Computed values

| crystal | case | method | remark | change in adsorption energy from the clean surface (positive if weaker) [eV] |
|---|---|---|---|---|
| SiH4 adsorbed on Mo(110) precovered with 2.9 (CH3)3CN per nm² | 1.75 nm² cell | rev-vdW-DF2 | this method missed its lab check on clean surfaces; it may split as it lands; an adsorbed state may be short-lived; the clean surface's cell may differ in width | 0.16 |
| O/Ru(10$\bar{1}$5) (EtCp precoverage 1.8 nm⁻²) | 1.69 nm² surface supercell | rev-vdW-DF2 | this method missed its lab check on clean surfaces; the clean surface's cell may differ in width | -0.22 |